Computed values

When B₆SbP₅ (#157) is calculated with RPA@r²SCAN, the mixing energy relative to BP and BSb in the P63mc structure is 50.90 meV/atom.